First-principles data

DFT (r2SCAN) gives Mg₂Si₂P₃Sb (#5) a softest optical mode frequency at q = 0 (negative if unstable) of 99.16 1/cm.

HSE12 predicts that LaAuSO₂ (#4) has a softest optical mode frequency at q = 0 (negative if unstable) of 52.28 1/cm.